Calculated properties

monoclinic Cs2RuO2F4 in #12 | r2SCAN | quadrupole coupling size (Ru) 142 MHz | highest NQR line (Ru) 42.6 MHz | field gradient Vzz (O) -7.92 ×10²¹ V/m² | field gradient's asymmetry (O) 0.02 | quadrupole coupling size (O) 4.90 MHz | highest NQR line (O) 1.47 MHz